| formula | symmetry | system | theory | theoretical smallest direct gap [eV] |
|---|---|---|---|---|
| ordered Mg0.25Cd0.5Hg0.25S | Pm | +2.4% strain along the [001] axis, no transverse cell relaxation | HSE06 | 2.037 |